Calculated properties

- Al vacancy in the near-interface region of SiO2 on polar-face Al0.25Ga0.75N, 3.9 Å deep in Al0.25Ga0.75N from interface 2, the N-polar (000-1) face of Al0.25Ga0.75N in contact with SiO2, 4-fold N coordinated: hybrid DFT (HSE06) (remark: one site in one model; a metastable level; this method missed its lab check; includes rebonding) vertical level above valence band of Al0.25Ga0.75N (charge 0 to -1) 2.08 eV, relaxation energy after the vertical transition (charge 0 to -1) 0.36 eV, vertical level above valence band of Al0.25Ga0.75N (charge -1 to 0) 0.33 eV, relaxation energy after the vertical transition (charge -1 to 0) 1.40 eV, mass-weighted displacement ΔQ between the charge states (0/-1) 4.8 amu^½ Å